Computed values

At the PBEsol on rescaled r2SCAN geometries level, sulfur hopping between interstitial positions in IrO₂ (iridium(IV) oxide) (space group P4₂/mnm) (at rest S takes a site of O and pushes that atom out) (remark: not checked against measurements) shows a migration energy for three-dimensional diffusion excluding zero-point energy of 2.27 eV and a 3D diffusion barrier with r2SCAN zero-point correction of 2.24 eV.